Calculated properties

α-Al₂O₃, Cl–Mg complex (Cl_O–Mg_Al), charge +1, spin 1/2, about C1 symmetry, nucleus: Mg with 4 O at 1.86 to 2.22 Å and 1 Cl at 2.32 Å, part of the defect, 2.62 Å from the atom with the most spin / DD-PBE0 on HSE06 geometries (remark: this charge is never the stable one) / ²⁵Mg nuclear quadrupole coupling constant 17.3 MHz / ∫(ρ↑ − ρ↓) dV over the atom's Voronoi cell 0.002 electrons
the reactant complex of the gas-phase oxidative addition Pt(CH3)2(CO) + HBr → PtH(CH3)2Br(CO), singlet / ωB97X-D3(BJ) / S − S(separated reactants) at 298 K and 1 bar -140.8 J/(mol K) / Hirshfeld charge of the first reactant fragment -0.19 e
4H-SiC (space group P6₃mc, hexagonal), Mo substitutional on Si, 4H polytype, charge 0, spin 1, on the quasi-cubic site of Si, about C3v symmetry, nucleus: C with 3 Si at 1.86 to 1.87 Å and 1 Mo at 2.02 Å, 2.02 Å from the atom with the most spin, mean of 3 alike / r2SCAN on HSE06 geometries / ∫(ρ↑ − ρ↓) dV over the atom's Voronoi cell 0.037 electrons
bare InAs(110), band of the umbrella of CH3 bonded to Si (3 modes per cell) at the reacting site after the step SiMe3(NMe2) → SiMe3* + NMe2*, 1.6 nm² cell / DFT-PBEsol (remark: not checked against measurements; the product may have lower forms; rough, from few k-points) / integrated IR absorption intensity per cell, summed over both in-plane polarisations 110 km/mol
2H-WS2 (space group P63/mmc), Cl on S's site, net spin 0 μB at charge +1 and 1 μB at charge 0 / DFT (r2SCAN) (remark: such energies were too low in their lab check) / E_opt (vertical), electron photoionization to the conduction band from charge 0 0.46 eV / vertical emission energy for radiative capture of a hole by the defect in charge state 0 0.63 eV
amorphous In-Ga oxide (In:Ga = 1:5), O atom (bonded to 3 Ga; 1.54 Å from the defect) at interstitial H (charge -1; as a hydroxyl; nearest metals Ga at 2.5 Å, Ga at 2.5 Å, Ga at 2.6 Å, Ga at 2.6 Å and Ga at 2.9 Å) / LAK on r2SCAN geometries (remark: such values missed their lab check; a learned potential made the glass; metals trap two of the electrons, and in HSE06 such forms are almost never as stable as charge +1; includes a lasting rearrangement of the glass) / C_Q(¹⁷O) 2.98 MHz
H in place of one Ni atom 0.7 Å below the Ni-terminated δ-Ni2Si(100) surface, axes b < a < c, H sits at the side of the vacancy, whose formation is included / r2SCAN+rVV10 on rescaled rev-vdW-DF2 geometries (remark: the same calculation in rev-vdW-DF2 missed its lab check on pure metals) / ΔE_seg (this site minus the equivalent site at 3.8 Å depth) -1.20 eV
α-cristobalite SiO₂(101) surface with a single-silanol density of 4.9 nm⁻², reaction O-Ga(NMe2)2* + H → O-Ga(NMe2)(NMeCH2)* + H2 (hydrogen abstraction by a radical; following O-H* + Ga(NMe2)3 → O-Ga(NMe2)2* + HNMe2; the grafted Ga is bonded to one O and one OH of the surface), surface cell area 1.63 nm² / rev-vdW-DF2//r2SCAN+rVV10 (remark: not checked against measurements) / transition-state energy relative to the adsorbed state -0.03 eV / TS energy vs. separated reactants -0.13 eV / reverse activation barrier measured from the adsorbed final state 0.52 eV